Calculated properties

According to PBEsol ΔSCF on r2SCAN+rVV10 geometries, a C atom (in C9H22N3, which has no bond to the surface; bonded to 3 N) of reacted N,N'-diisopropyl-N'',N''-dimethylguanidine (turned into C9H22N3 (with H from the slab, with no bond to the surface)) on α-cristobalite SiO2(101) with 4.9 single silanols per nm² (coverage 0.61 per nm²) (remark: not checked against measurements; other products may be lower) has a core-level C 1s binding-energy shift (relative to C bonded to 3 N in gaseous Hguan) of 1.72 eV.
At the LAK on r2SCAN geometries level, an O atom (bonded to 3 In at 2.11 to 2.13 Å) in amorphous phase of InGaZnO4 (270 K/ps quench) (defect-free quenched configuration #5) (remark: such values missed their lab check; a learned potential made the glass) shows a ¹⁷O NMR quadrupolar coupling parameter C_Q of 5.34 MHz.
According to r2SCAN-D4//ωB97X-D3(BJ), the gas-phase ligand-exchange reaction IrF6 + AlI3 → IrF5I + AlFI2 (remark: not checked against measurements; strong spin-orbit coupling is left out) has a 298 K reaction enthalpy of -102.1 kJ mol⁻¹.
At the r2SCAN ΔSCF on r2SCAN+rVV10 geometries level, an N atom (bonded to 3 H, and to Ru of the surface) of intact adsorbed NH3 on bare (0001)-oriented ruthenium surface (coverage = 0.99/nm2) shows a N 1s core-level binding energy relative to E_F (calibrated against one experimental peak) of 399.93 eV.
According to r2SCAN+rVV10, polar orthorhombic (Pca21) ZrO2 with La on 6.25% of the cation sites and compensating vacancies on 1.56% of the O sites ((001) thin film under +3% biaxial strain, one quasirandom Zr30La2O63 supercell) (remark: not checked against measurements) has an a of 5.459 Å, a lattice constant b of 5.239 Å and a c lattice parameter of 5.046 Å.
According to rev-vdW-DF2//r2SCAN+rVV10, the reaction Et2S → C4H9S* + H* (by C-H scission; Et2S = diethyl sulfide) on W (110), bare (supercell area of 1.13 nm²) (remark: r2SCAN+rVV10 missed its lab check on barriers) has an E_TS − E_IS, with the adsorbed state as initial state (IS) of 0.64 eV and a transition-state energy relative to the separated reactants of -1.52 eV.
According to RPBE//rev-vdW-DF2, CCN adsorbed on Ir(111) (remark: the same calculation in rev-vdW-DF2 missed its lab check) has a formation energy taking CH4(g), NH3(g) and H2(g) as reference states of 4.20 eV.
According to transition-state theory on HSE06-D3(BJ)//r2SCAN+rVV10, the etch step (*Si)2(*SiCl)SiCl + HCl(g) → (*Si)(*SiCl)SiCl2 + *SiH (HCl breaking the Si-Si back bond; biaxially strained by +2%) on Si(100)-(2×1), with one Cl on each dimer atom (1.23 nm² cell) (remark: r2SCAN+rVV10 missed its lab check on barriers) has a log₁₀[r(1 Torr, 25 °C)/s⁻¹] for reaction from the gas phase (r per free site) of -20.5, a log₁₀[r(1 Torr, 250 °C)/s⁻¹] for reaction from the gas phase (r per free site) of -10.5, a log₁₀[r(1 Torr, 600 °C)/s⁻¹] for reaction from the gas phase (r per free site) of -5.1, a log10 of the elementary-step rate constant in s⁻¹ from the adsorbed state at T = 25 °C of -14.8 and a log10 of the elementary-step rate constant in s⁻¹ from the adsorbed state at T = 250 °C of -4.0.
At the PBEsol level, the close-packed step with a triangular microfacet (type B) between (111) terraces of Al (Fm-3m) (Al atom coordinated by 11 atoms within 3.41 Å, non-reconstructed (775) vicinal with single-height steps separating terraces of width 15.6 Å) shows an outward displacement from the bulk position normal to the vicinal surface of 0.12 Å and an average bond length change relative to bulk of 0.8 %.
According to r2SCAN, oxygen vacancy with 2 incorporated fluorine atoms near the interface of amorphous HfO2 on amorphous In2O3 (2.4 angstroms inside the In2O3 (amorphous) from interface 1) (remark: one site in one model; a lower structure may be missing; not checked against measurements) has an energy required to remove 2 F as free atoms, with E_F at the VBM of amorphous In2O3 of 6.24 eV, a binding energy of 2 F relative to free atoms (positive = bound), with the Fermi level at midgap of amorphous In2O3 of 7.37 eV and an energy released on binding 2 free F atoms, for E_F = E_CBM of amorphous In2O3 of 8.49 eV.
According to r2SCAN on HSE06 geometries, interstitial C in β-Si3N4 (charge 0, spin 1, about Cs symmetry, nucleus: N with 3 Si at 1.72 to 1.74 Å, 4.03 Å from the atom with the most spin, mean of 2 alike) has an e²Qq/h (¹⁴N) of -2.26 MHz and a Voronoi atomic spin population ρ of 0.015 electrons.
According to RPBE, the bcc Fe Σ11[1-10](332) symmetric tilt GB (remark: the same calculation in r2SCAN missed its lab check) has a grain boundary formation energy of 1.351 J m-2.
At the PBEsol level, the band of the bend of OH bonded to two Hf (the lower in wavenumber of 2 such; one mode per cell) at the reacting site after the step O-H* + SiMe2(NMe2)2 → O-SiMe2(NMe2)* + HNMe2 on hydroxylated (-111)-oriented monoclinic HfO2 surface with 2.3 × 10¹⁴ terminal and 2.3 × 10¹⁴ bridging OH per cm² (simulation cell of 1.3 nm²) (remark: such values missed their lab check in r2SCAN+rVV10; the product may have lower forms) shows a harmonic vibrational frequency of 754 cm-1.
At the PBEsol on r2SCAN geometries level, 1/6[11-2](111) slip in InAs (F-43m) (glide set) (remark: not checked against measurements) shows an unstable stacking energy, atoms relaxed only perpendicular to the fault plane of 1031 mJ/m² and a GSFE at full slip (normal relaxation only) of 35.3 mJ/m².
According to DD-PBE0, interstitial O in a non-crystalline In-Ga-Zn mixed oxide (In:Ga:Zn = 4:1:1 by moles of metal) (at a site where it relaxes in charge state 0 to a peroxide ion, with O–In bonds of 2.10 and 2.37 Å on one O and 2.23 and 2.28 Å on the other) (remark: a learned potential made the glass; not checked against measurements, and a related check on crystals missed; a single hole may be bound too weakly; one site in one model; a lower form of another sort isn't counted) has an effective Hubbard correlation energy U of the defect of -1.11 eV.
At the a mean-field microkinetic model on RPBE//rev-vdW-DF2 (worse than guessing on published processes) level, thermal ALD of NiSi on Ni/Si-terminated NiSi(111) from NiCp(NO), then Si2Cl6, then H2 (doses: 10 Pa for 2 s then 100 Pa for 10 s then 100 Pa for 10 s, with 5 s purges) (remark: this model missed its lab check; the model has no sink for the precursor's carbon, so any that stays limits growth; saturation is unsure, as dense layers rebuild the surface; no growth of NiSi, with solid C favoured; that may be false, as this functional puts deposition too far uphill; a gap in growth may be false, as a full layer can jam in the model) shows a net Ni GPC at 400 °C of 0.00 atoms/nm² and a net Si GPC at 400 °C of 0.00 atoms/nm².
According to r2SCAN-D4//ωB97X-D3(BJ), the reaction SnI2(g) → SnI(g) + I(g) (remark: not checked against measurements) has an energy required to break the bond at T = 0 K of 2.67 eV.
According to RPBE on rescaled PBEsol geometries, cleavage fracture on (10-10) planes in Co (P63/mmc) (cut across the 1.42 Å interlayer gap) (remark: not checked against measurements) has a work of cleavage into two relaxed (1×1) surfaces of 4.05 J m-2, a rigid decohesion energy (sum over both surfaces, no relaxation) of 4.11 J m-2 and a rigid-block cohesive strength estimated at the separation of maximum traction in PBEsol of 29.0 GPa.
According to a collision-limit estimate on r2SCAN-D4//PBE0-D3(BJ), the gas-phase reaction Sb(NEtMe)3 → Sb(NEtMe)2 + NEtMe (remark: not checked against measurements) has a log10 k_∞ (s⁻¹), upper bound, 200 °C of -1.3, a log10 k_∞ (s⁻¹), upper bound, 300 °C of 2.6 and a log10 k_∞ (s⁻¹), upper bound, 400 °C of 5.3.
According to r2SCAN+rVV10, a short-circuited Cu(001)/PbZr0.5Ti0.5O3(001)/Cu(001) capacitor with a tetragonal P4mm film (17 cation planes thick, ending in PbO, ordered alloy, fcc Cu strained to fit the film, single domain, at the interface that the polarization points toward) (remark: not checked against measurements; an interface reacted) has a height of the first electrode layer above the film's outermost cations of 2.44 Å, an electrode rumpling (first atomic layer) of 0.14 Å, an area-normalized Bader charge of the adjacent half-electrode of -0.97 e/nm², an average net Bader charge of the outermost O in the film of -1.20 e and a max. height of film O above the film's terminating cation layer of -0.49 Å.
At the LDA level, HfO2 (polar orthorhombic, No. 29) doped with Ca and Nb on 3.12% and 6.25% of the cation sites respectively (no applied stress, random alloy modelled by one Hf29Nb2CaO64 SQS, single-domain, axis convention: 1 the longest axis, 3 parallel to P on the fluorite-referenced branch) (remark: not checked against measurements) shows a stiffness matrix element C44 of 93 GPa, a stiffness matrix element C55 of 99 GPa and a stiffness matrix element C66 of 140 GPa.
According to harmonic transition-state theory on optB88-vdW//rev-vdW-DF2, loss of one H atom from adsorbed AlH(CH3)F to the surface, forming Al(CH3)F* and H*, on Al-terminated Al3Ta(110) (remark: the same calculation in rev-vdW-DF2 missed its lab check on barriers) has a lg(k_fwd/s⁻¹) at 200 °C of 6.9, a lg(k_fwd/s⁻¹) at 300 °C of 8.2, a lg(k_fwd/s⁻¹) at 400 °C of 9.1 and a log10 of the reactive uptake coefficient per gas-surface collision at T = 300 °C of 0.0.
At the ωB97X-D3(BJ) level, gaseous GeH2(py) (name: dihydrido(pyridine)germanium) shows a Hirshfeld atomic charge of Ge of -0.05 e, a Hirshfeld charge per terminal H on the central Ge atom of -0.13 e and a Hirshfeld charge on the pyridine ligand of 0.30 e.
At the transition-state theory on RPBE with r2SCAN+rVV10's prefactor level, a single adatom of W on the Mo(110) substrate capped with one pseudomorphic Ag layer (remark: not checked against measurements; the clean slab's structure differs between functionals; the added element's arrangement is assumed; the prefactor is assumed, and may be tenfold off) shows a k_ex per path, adatom ↔ surface atom (T = 25 °C) of 290000 s⁻¹, a k_ex per path, adatom ↔ surface atom (T = 100 °C) of 6.6e+06 s⁻¹, a k_ex per path, adatom ↔ surface atom (T = 250 °C) of 2.4e+08 s⁻¹ and a k_ex per path, adatom ↔ surface atom (T = 400 °C) of 1.7e+09 s⁻¹.
At the PBE0-D3(BJ)/SMD//B3LYP-D4 level, Si-O acid hydrolysis of SiF3-OH by H3O⁺(aq) (plus 3 explicit H2O, etchant conc. 1 M, proceeding associatively) (remark: this method missed its lab check; probably too high, as the hydronium must stay beside the bond) shows a Gibbs energy of activation at 25 °C taken as the largest increase from the reactants or any preceding minimum of 66.3 kJ mol⁻¹ and a decadic logarithm of the Eyring–Polanyi rate per bond in s⁻¹ at 25 °C with etchant at 1 mol dm⁻³ of 1.2.
According to HISS, Cl on O's site in amorphous In-Ga-Zn oxide (In:Ga:Zn = 2:1:1) (mean over sites, Fermi level at the conduction band minimum, against ½Cl2 and ½O2) (remark: a learned potential made the glass; not checked against measurements) has a defect formation energy E^f[X^q] for q = +1 of 2.42 eV.
According to a mean-field microkinetic model on r2SCAN+rVV10//rev-vdW-DF2 (worse than guessing on published processes), the [RhCl(CO)2]2/SiH3CH3 thermal ALD process for RhSi on Si-terminated RhSi(011) (MnP type, b < a < c setting) (doses: 10 Pa for 2 s then 100 Pa for 10 s, with 5 s purges) (remark: this model missed its lab check; growth from the precursor alone may be false; the model has no sink for the precursor's carbon, so any that stays limits growth; no sign that the precursor is stable; some by-products' volatility is assumed; saturation is unsure, as dense layers rebuild the surface; a dose's limit may be the assumed depth at some temperatures) has an upper temperature limit of the ALD window (scanned from 50 to 400 °C) of 350 °C.
According to HSE06, V_N near the SiO2/GaN interface on the polar faces of GaN (in GaN, 3.9 Å from interface 1 (GaN (0001), Ga face, against SiO2), 4 Ga neighbours) (remark: one site in one model; a metastable level; this method missed its lab check) has a Fermi level position above the GaN VBM where the stable charge state changes between +2 and +1 of 0.47 eV, a thermodynamic transition level (+2/+1), energy below the conduction band edge of GaN of 2.74 eV, a defect level (+2/+1) above E_V of a-SiO2 of 1.49 eV and an E_CBM(a-SiO2) − ε(+2/+1) of 5.98 eV.
At the LDA level, LaScO3 crystallized in a perovskite lattice (P21/m phase, (001) film, biaxial strain of -3%, a ≤ b in pseudocubic notation) (remark: not checked against measurements) shows a lattice constant a of 3.873 Å, a lattice parameter b of 3.873 Å, a unit cell parameter c of 4.104 Å, a cell volume divided by the number of formula units of 61.56 Å^3, an average bond angle at the anions bridging octahedra of 148.5 deg and a largest deviation of α, β or γ from 90° of 0.9 deg.
According to scalar-relativistic CCSD(T), a neutral Ne atom interacting with a neutral Si atom in vacuum (lowest state found, referenced to the free atoms) (remark: not checked against measurements) has an E_int at R = 0.8 Å of 86.20 eV, an E_int at R = 0.9 Å of 50.53 eV, an E_int at R = 1 Å of 30.29 eV, an E_int at R = 1.1 Å of 18.64 eV, an E_int at R = 1.2 Å of 11.82 eV and an E_int at R = 1.3 Å of 7.732 eV.
According to PBEsol, interstitial O in a stack of orthorhombic Hf0.5Zr0.5O2 between W(001) electrodes (2.9 Å inside the electrode from interface 1, 7.5×10¹³ per cm²) (remark: one site in one model; not checked against measurements) has an E_form (E_F = electrode Fermi level, μ referenced to molecular O2) of -0.59 eV.
At the LDA level, wurtzite GaN alloyed with Be and Zr at 8.33% and 8.33% of the cation sites, respectively (stress-free, Ga40Be4Zr4N48 SQS supercell, one configuration, monodomain) (remark: not checked against measurements) shows a piezoelectric modulus e33 of 1.11 C/m², a piezoelectric modulus e31 of -0.49 C/m², a piezoelectric modulus e15 of -0.31 C/m² and an e31,f of -0.85 C/m².